Simulation summary

Within the RPA on the spins' coupling (on r²SCAN+U's orbitals), Ba2FeO3Br in P4/nmm, tetragonal is found to have a RPA energy gain of ferromagnetic over antiparallel alignment of -132 meV per magnetic atom and a single-anion-mediated magnetic coupling from the RPA of -33.1 meV.